Computed values

GGA-PBE run on Ta2Mo3 intermetallic [Fmmm, No. 69], (010)-oriented surface, 6.9-Å-thick slab finished: surface energy = 2.70 J m-2
r2SCAN meta-GGA run on magnesium oxide (MgO), (110)-oriented surface, 16.4-Å-thick slab finished: surface energy = 2.48 J m-2 [experiment: MgO (Fm-3m): surface energy 1.2 J/m² (298 K)]
GGA-PBE run on W5Mo intermetallic [Cmmm, No. 65], (010)-oriented surface, 9.0-Å-thick slab finished: surface energy = 3.19 J m-2
GGA-PBEsol run on B1 MgSe, (001)-oriented surface, 10.9-Å-thick slab finished: surface energy = 0.40 J m-2
PET-OMat-S (machine-learned potential) run on ThHg2 intermetallic [P63/mmc, No. 194], (11-20)-oriented surface, 9.7-Å-thick slab finished: surface energy = 0.93 J m-2
PET-OMAD-S (machine-learned potential) run on orthorhombic ZnGeN2 [Pna21], (010) surface, 9.6 Å film finished: surface energy = 1.76 J m-2
GGA-PBEsol run on zirconium titanium silicide (ZrTiSi4) [Pmmn, No. 59], (010)-oriented surface, 5.4-Å-thick slab (remark: doubtful: it includes the strain energy of another functional's geometry) finished: surface energy = 1.94 J m-2
GGA-PBEsol run on PbSi2Ge3 [Imm2, No. 44], (010)-oriented surface, 18.3-Å-thick slab finished: surface energy = 1.04 J m-2
PET-MAD-S 1.6 (machine-learned potential) run on ε-FeSi-type NiSi, (001)-oriented surface, 9.0-Å-thick slab finished: surface energy = 0.95 J m-2
PBEsol+D3 run on gamma-LiBO2, (110)-oriented surface, 6.0-Å-thick slab (remark: doubtful: it includes the strain energy of another functional's geometry) finished: surface energy = 1.34 J m-2
GGA-PBEsol run on CoNiAl2 intermetallic [P21, No. 4], (001)-oriented surface, 4.6-Å-thick slab finished: surface energy = 2.14 J m-2
PET-OMat-S (machine-learned potential) run on zirconium titanium nitride (ZrTiN2) [P4/mmm, No. 123], (110)-oriented surface, 11.1-Å-thick slab finished: surface energy = 1.08 J m-2
GGA-PBEsol run on hafnium vanadium nitride (HfVN2) [P-6m2, No. 187], (11-20)-oriented surface, 8.8-Å-thick slab finished: surface energy = 2.34 J m-2
revPBE+D3(BJ) run on NaPb3 intermetallic [Pm-3m, No. 221], (111)-oriented surface, 11.2-Å-thick slab (remark: doubtful: it includes the strain energy of another functional's geometry) finished: surface energy = 0.72 J m-2
DFT-LDA run on GeC5 [P3m1], (11-20) surface, 5.5 Å film (remark: doubtful: it includes the strain energy of another functional's geometry) finished: surface energy = -0.56 J m-2
vdW-DF2 run on hexagonal La2O3 [P-3m1, No. 164], (10-11)-oriented surface, 8.9-Å-thick slab finished: surface energy = 1.30 J m-2
optB88-vdW run on PtSeTe [P3m1, No. 156], (11-20)-oriented surface, 9.8-Å-thick slab finished: surface energy = 0.98 J m-2
GGA-PBE run on hafnium iridium silicide (HfIrSi2) [Pmn21, No. 31], (100)-oriented surface, 8.1-Å-thick slab finished: surface energy = 1.43 J m-2
PW91 run on WC-type MoN, (11-20)-oriented surface, 8.6-Å-thick slab (remark: doubtful: it includes the strain energy of another functional's geometry) finished: surface energy = 1.85 J m-2
PET-OMat-S (machine-learned potential) run on marcasite-type RuAs2 [Pnnm, No. 58], (100)-oriented surface, 13.7-Å-thick slab finished: surface energy = 1.80 J m-2
r2SCAN meta-GGA run on tantalum nitride (Ta2N) [P-3m1, No. 164], (10-10)-oriented surface, 13.4-Å-thick slab (remark: doubtful: it includes the strain energy of another functional's geometry) finished: surface energy = 3.20 J m-2
rev-vdW-DF2 run on titanium nitride (TiN), (001)-oriented surface, 8.3-Å-thick slab (remark: doubtful: it includes the strain energy of another functional's geometry) finished: surface energy = 1.64 J m-2
PET-MAD-S 1.6+D3(BJ) (machine-learned potential) run on lithium titanium fluoride (Li2TiF6) [P42/mnm, No. 136], (001)-oriented surface, 4.5-Å-thick slab finished: surface energy = 0.50 J m-2
r2SCAN meta-GGA run on HfTi2 intermetallic [C2/m, No. 12], (100)-oriented surface, 7.3-Å-thick slab (remark: doubtful: it includes the strain energy of another functional's geometry) finished: surface energy = 1.92 J m-2